DFT results

RPBE run on Np2NiC2 (I4/mmm), (110) surface (remark: on (110), nearest to C and Np) finished: energy of N2's fragments side by side in RPBE = -1.41 eV